DFT results

r2SCAN+rVV10 predicts that the band of the rock of CH3 bonded to Mo and Si (the 2nd highest in wavenumber of 3 such; 2 modes per cell) at the reacting site after the step SiMe3(NMe2) → SiMe3* + NMe2* on Mo(110) with no preadsorbed species (in-plane cell area of 1.1 nm²) (remark: such values missed their lab check in r2SCAN+rVV10; the product may have lower forms) has a harmonic wavenumber (intensity-weighted mean) of 756 cm-1 and a harmonic wavenumber with D in place of H of 593 cm-1.
r2SCAN+rVV10 gives the band of the C-C stretch of CH2 bonded to two C (mixed with the skeletal bend at CH2 bonded to two C; C-C stretch of CH2 bonded to C and N; one mode per cell) at the reacting site after the step O-H* + SiMe3(NC4H8) → O-SiMe2(NC4H8)* + CH4 on SiO2(101) (α-cristobalite, 4.9 single silanols/nm²) (in-plane cell area of 1.6 nm²) (remark: such values missed their lab check in r2SCAN+rVV10; the product may have lower forms) a harmonic wavenumber of 909 cm-1.
GGA-PBEsol gives the band of the Si-C stretch of CH3 bonded to Si (one mode per cell) at the reacting site after the step Ga(CH3)3(g) → Ga(CH3)2* + CH3* (at two bonded surface atoms (bare Si and bare Si)) on otherwise H-terminated Si(110) (in-plane cell area of 1.3 nm²) (remark: the product may have lower forms) a harmonic wavenumber of 667 cm-1.
r2SCAN+rVV10 predicts that a loss peak (mostly the O-H stretch of OH bonded to Ga) in the infrared difference spectrum (after less before, reacting groups only, field normal to the surface, 20 cm-1 line width) of the step O-H* + O-SiH3* → (O)2SiH2* + H2 (earlier: SiH3(NiPr2) binds at O-H and loses NiPr2 as HNiPr2) on a-InGaZnO4 terminated by OH at an areal density of 6.9 nm⁻² (in-plane cell area of 1.2 nm²) (remark: such values missed their lab check in r2SCAN+rVV10; one small patch, and a learned potential made the glass; the product may have lower forms) has a harmonic wavenumber of 3804 cm-1.
r²SCAN gives beryllium on the gallium site paired with interstitial beryllium in alpha-GaN (charge +1, Cs symmetry, local vibrational mode: the 7th highest of 10, in a phonon gap) (remark: its lab check passed, but had no case like this) a harmonic wavenumber of 466 cm-1.
rev-vdW-DF2 gives the band of the umbrella of CH3 bonded to Si (3 modes per cell) at the reacting site after the step SiMe3(NMe2) → SiMe3* + NMe2* on (2×2)-O/Ru(0001), 0.25 ML in hcp hollow sites (in-plane cell area of 1.0 nm²) (remark: such values missed their lab check in r2SCAN+rVV10; the product may have lower forms) a harmonic wavenumber (intensity-weighted mean) of 1237 cm-1.
r²SCAN gives selenium on the phosphorus site paired with interstitial hydrogen in zincblende InP (charge 0, C3v symmetry, further mode above the host's phonon bands: the highest of 3, largest on a P with 4 In and 1 H as neighbours) a harmonic wavenumber of 354 cm-1.
rev-vdW-DF2 gives the band of the antisymmetric N-H stretch of weakly hydrogen-bonded NH2 bonded to Si (2 modes per cell) at the reacting site after the step Ru(dmbd)(CO)3 → Ru(dmbd)(CO)2* + CO (dmbd = 2,3-dimethylbutadiene) on (0001)-oriented β-Si3N4 with 6.0 NH2 and 6.0 NH surface species per nm² (in-plane cell area of 1.5 nm²) (remark: such values missed their lab check in r2SCAN+rVV10; the product may have lower forms) a harmonic wavenumber (intensity-weighted mean) of 3517 cm-1.
GGA-PBEsol predicts that the band of the bend of OH bonded to two Hf (mixed with the Hf-O stretch of OH bonded to two Hf; symmetric Hf-O stretch of OH bonded to two Hf; the 6th highest in wavenumber of 7 such; one mode per cell) at the reacting site after the step O-HfCl3* + H2O → O-HfCl2(OH)* + HCl (earlier: HfCl4 binds at O-H and loses Cl as HCl) on a-HfO2 terminated by OH at an areal density of 6.7 nm⁻² (in-plane cell area of 1.2 nm²) (remark: such values missed their lab check in r2SCAN+rVV10; one small patch, and a learned potential made the glass; the product may have lower forms) has a harmonic wavenumber of 606 cm-1.
GGA-PBEsol gives the band of the bend of SiH bonded to three Ir (the lower in wavenumber of 2 such; one mode per cell) at the reacting site after the step SiH3* → SiH2* + H* (earlier: SiH4 dissociates at its bond to H) on Ir(111) with no preadsorbed species (in-plane cell area of 1.0 nm²) (remark: such values missed their lab check in r2SCAN+rVV10; one H had left the Si atom beforehand, which the equation doesn't show; the product may have lower forms) a harmonic wavenumber of 529 cm-1.
RPBE at r2SCAN's lattice predicts that boron on the carbon site paired with boron on the silicon site in β-SiC (3C polytype, charge +1, C3v symmetry, local vibrational mode: the 2nd highest of 2, mostly of atoms other than the defect's B and B, 2-fold degenerate, in a phonon gap) (remark: its lab check passed, but had no case like this; may depend on the cell's size and k-points) has a harmonic wavenumber of 664 cm-1.
rev-vdW-DF2 predicts that the band of the symmetric N-C stretch of CH3 bonded to N (3 modes per cell) at the reacting site after the step O-H* + Hf(NMe2)4 → O-Hf(NMe2)3* + HNMe2 on OH/H-terminated Ge(100)-(2×1) (one of each per dimer, all OH on the same side of the dimer row) (in-plane cell area of 1.3 nm²) (remark: the product may have lower forms) has a harmonic wavenumber (intensity-weighted mean) of 936 cm-1.
PBEsol at r2SCAN's lattice gives oxygen on the arsenic site paired with interstitial hydrogen in ZB GaAs (charge +2, Cs symmetry, local vibrational mode: the 3rd highest of 5, a bend or wag of H across its bond to O) a harmonic wavenumber (64-site cell, one k-point) of 534 cm-1.
rev-vdW-DF2 gives the band of the bend of OH bonded to Hf and In (mixed with the Hf-O stretch of OH bonded to Hf and In; the lower in wavenumber of 2 such; one mode per cell) at the reacting site after the step O-H* + HfCl4 → O-HfCl3* + HCl on hydroxylated cubic bixbyite In2O3(111) at a bridging OH coverage of 3.4 per nm² (in-plane cell area of 1.8 nm²) (remark: such values missed their lab check in r2SCAN+rVV10; noisy force constants; the product may have lower forms) a harmonic wavenumber of 497 cm-1.
HSE06 at r2SCAN's lattice gives silicon on the aluminum site paired with zirconium on the aluminum site in wurtzite AlN (charge 0, C1 symmetry, local vibrational mode: the only one, mainly a stretch of N-Si) (remark: may lie within the host's longitudinal optical band) a harmonic wavenumber of 925 cm-1.
GGA-PBEsol gives the band of the umbrella of CH3 bonded to Si (2 modes per cell) at the reacting site after the step SiMe2(NMe2)2 → SiMe2(NMe2)* + NMe2* on Al2O3(0001) (α phase, bare surface) (in-plane cell area of 1.4 nm²) (remark: such values missed their lab check in r2SCAN+rVV10; other bonds also changed, which the equation doesn't show; the product may have lower forms) a harmonic wavenumber (intensity-weighted mean) of 1223 cm-1.